Simulation summary

4-atom Re nanocluster on the (101) face of α-cristobalite SiO2 carrying 2.4 Me3SiO groups/nm² and 2.4 OH groups/nm², lowest in energy among the flat-lying isomers / r²SCAN+rVV10 (remark: may include a change of the surface itself; a lower flat form between the capping groups may have been missed; the flat form may be barely stable, or a saddle; the flat form isn't level) / smallest Re-Re separation within the cluster 2.25 Å / distance to the nearest surface H atom 1.89 Å / total Bader charge of the cluster 0.17 e / net Hirshfeld spin moment of the cluster 1.8 μB / cluster–support adhesion energy, E_adh (gas-phase cluster fixed in the adsorbed geometry as reference, positive for binding) 1.65 eV